DFT results

dimerized Si(100) slab (2×1 reconstruction, one terminal H per dimer atom), cell's unreacted Si-H bonds (5, held in place) around the step Si-H* + Hf(NEtMe)4 → Si-Hf(NEtMe)3* + HNEtMe, 1.2 nm² supercell by PBEsol Born charges (remark: not checked against measurements; the product may have lower forms; rough, from few k-points) -> summed infrared intensity of their stretches (after the step, field normal to the surface) 46 km/mol
(101)-oriented alpha-cristobalite SiO$_2$ with 4.9 Q3 Si-OH surface sites per nm², cell's unreacted O-H bonds (3, held in place) around the step O-H* + HfBr4 → O-HfBr3* + HBr, 1.6 nm² supercell by PBEsol Born charges (remark: not checked against measurements; rough, from few k-points) -> summed infrared intensity of their stretches (before the step, field normal to the surface) 22 km/mol
Ge(100)-(2×1), with one OH and one H on each dimer, and every OH on the same side of the row, cell's unreacted Ge-H bonds (3, held in place) around the step O-H* + Hf(NMe2)4 → O-Hf(NMe2)3* + HNMe2, 1.3 nm² cell by PBEsol Born charges (remark: not checked against measurements; rough, from few k-points) -> summed infrared intensity of their stretches (before the step, field normal to the surface) 58 km/mol